First-principles data

* anti-ReO3 copper nitride, Rh replacing Cu, 1-in-24 replacement: vdW-DF3-opt1 ΔE_sub 1.12 eV
* YInO3 [P63cm], P substituting for O (site 3 of 4), 1 in 18: r2SCAN+rVV10 ΔE_sub 7.41 eV
* Ge4S2SeTe [Cc], I substituting for Te, 1 in 4: HSE06 (remark: doubtful: it includes the strain energy of another functional's geometry) ΔE_sub 0.94 eV
* ZnIn2Se4 [I41/amd], Ag substituting for Zn, 1 in 4: PBEsol ΔE_sub 1.39 eV
* cubic Sc₂CrH₆ [Fm3̄m], Mn replacing Cr, 1-in-4 replacement: HSE06 (remark: doubtful: it includes the strain energy of another functional's geometry) ΔE_sub 0.37 eV
* Y2Sc3In3N8 [C2/m], Lu substituting for Y, 1 in 4: HSE06 ΔE_sub -0.23 eV
* cubic Li₃SrTa₄O₁₂ [Im3̄], Cu replacing Li, 1-in-6 replacement: HSE06 ΔE_sub 3.27 eV
* cubic VCo₃ [Pm3̄m], Nb replacing vanadium, 1-in-8 replacement: PBEsol ΔE_sub 0.22 eV
* tetragonal MgAg₂SiS₄ [I4̄2m], Bi replacing Si, 1-in-4 replacement: AM05 (remark: doubtful: it includes the strain energy of another functional's geometry) ΔE_sub 2.49 eV
* scheelite-type BaMoO4 [I41/a], Cd substituting for Mo, 1 in 4: HSE06 ΔE_sub 11.99 eV
* 1T-titanium disulfide, Sb replacing Ti, 1-in-9 replacement: r2SCAN+rVV10 ΔE_sub 4.27 eV
* orthorhombic KNaPtTe₂ [Cmc2₁], Cl replacing Te (7-fold site), 1-in-12 replacement: r2SCAN ΔE_sub -0.02 eV